First-principles data

A Zn atom (bonded to 5 O; 3.93 Å from the defect) at interstitial H (charge -1; as H on metal; nearest metals In at 1.9 Å, In at 2.1 Å, In at 3.6 Å, In at 3.7 Å and In at 3.8 Å) in a-In-Zn-O (cation ratio In:Zn = 2:1) was studied in LAK on r2SCAN geometries (remark: such values missed their lab check; a learned potential made the glass; usually not the lowest form at this charge; the sign means little, as η is near 1), where its QCC C_Q for Zn-67 equals -10.6 MHz. Within LAK on r2SCAN geometries, a Zn atom (bonded to 3 O; to 4 O without the defect; 3.22 Å from the defect) at interstitial H (charge -1; as a hydroxyl; nearest metals Ga at 2.4 Å, Ga at 2.5 Å, Zn at 2.5 Å, Ga at 2.8 Å and In at 2.8 Å) in amorphous InGaZnO4 cooled from the melt at 3 K/ps (remark: such values missed their lab check; a learned potential made the glass; the structure isn't a minimum in HSE06; metals trap two of the electrons, and in HSE06 such forms are almost never as stable as charge +1; includes a lasting rearrangement of the glass) is found to have a QCC C_Q for Zn-67 of 18.3 MHz.